Calculated properties

compound & case & method & remark & ΔE$_B$(Al 2p3/2) relative to the substrate line [eV] \\
\hline
pristine α-Al$_2$O$_3$(0001) & surface Al atom (bonded to 3 O, and to C of the adsorbate; 0.7 Å above the adsorbate-free surface's top heavy atom) beside reacted SiMe3F (split into C2H6FSi (on Al and O) and CH3 (on Al)), coverage 0.73 per nm² & HSE06 ΔSCF on r2SCAN+rVV10 geometries & its lab check passed, but had no case like this; other products may be lower & -0.59 \\